Simulation summary

Calculations on the (010) surface of Y5TiN6 (space group C2/m) (10.1 Å film) with HSE yield a theoretical band gap of 0.00 eV. With GGA-PBEsol, we obtain for tetragonal Ba2 O1 (100) (space group P4/nmm, #129) (12.6 Å film) a density of states within about 0.2 eV of the Fermi level of 0.934 states/eV per atom. Calculations on indium-site mercury (Hg_In) in orthorhombic Gd3 In1 O6 (space group Cmc2₁, #36) (1 in 4) with r²SCAN yield a substitution energy of 4.30 eV. With HSE, we obtain for a neutral rhodium-site vacancy (V_Rh) in hexagonal Rh3 Ru4 (space group P6₃/m, #176) (28-atom cell) a density of states within about 0.4 eV of the Fermi level of 0.779 states/eV per atom.